First-principles data

interstitial H near the interface of amorphous SiO2 on amorphous InGaZnO4 (model 2) (1.5 Å into the amorphous SiO2 from interface 1, bonded to 1 O at charge +1, bonded to 1 O at charge -1) was studied in hybrid DFT (HSE06) (remark: one site in one model; one charge is only metastable; the H stays a proton, with its electrons on the stack's own atoms; its depth differs with its charge; this method missed its lab check), where its transition level above valence band of amorphous InGaZnO4 (+1/0) equals 4.14 eV, its transition level below conduction band of amorphous InGaZnO4 (+1/0) equals -1.52 eV, its transition level above valence band of amorphous SiO2 (+1/0) equals 5.53 eV and its transition level below conduction band of amorphous SiO2 (+1/0) equals 1.94 eV.
Within HISS, interstitial H near the interface of amorphous Al2O3 on amorphous InGaZnO4 (6.5 Å into the amorphous InGaZnO4 from interface 2, bonded to 1 O at charge +1, bonded to 2 Zn at charge -1) (remark: one site in one model; one charge is only metastable; the glass itself may hold the carrier; the same calculation in HSE06 missed its lab check) is found to have a transition level above valence band of amorphous InGaZnO4 (+1/-1) of 4.23 eV.